DFT results

At the r2SCAN-D4//ωB97X-D3(BJ) level, gas-phase dissociative attachment (e + FeF(CO)$_3$ → CO + FeF(CO)$_2$⁻) (remark: not checked against measurements; a ground state's spin is unsure) shows a thermochemical threshold energy at 0 K of -1.20 eV.

At the PBE0-D3(BJ)/SMD//B3LYP-D4 level, the aqueous oxidation of the Ge-Si bond of Ge(GeH3)2(OH)-SiH3 (a cluster model of SiGe) by peracetic acid (3 further explicit waters, etchant at 1 mol/L, multistep oxidation) (remark: this method missed its lab check; the vibrations don't confirm a saddle) shows a Gibbs energy of the first transition state relative to the separated reactants (Si-O forms, 25 °C) of 71.4 kJ/mol.

According to r2SCAN+rVV10, charge-compensated La/Gd co-doped polar orthorhombic HfO$_2$ (Pca2_1) with La on 6.25% and Gd on 6.25% of cation sites and vacancies on 3.12% of O sites (fully relaxed, single Hf$_{28}$La$_2$Gd$_2$O$_{62}$ SQS) (remark: not checked against measurements) has a lattice constant a of 5.243 Å, a lattice constant b of 5.092 Å and a lattice constant c of 5.135 Å.

At the RPBE//rev-vdW-DF2 level, the CH$_3$C(C)OH/Cu(111) adsorption system (remark: the same calculation in rev-vdW-DF2 missed its lab check) shows a formation energy (against CH4(g), H2O(g) and H2(g)) of 4.94 eV.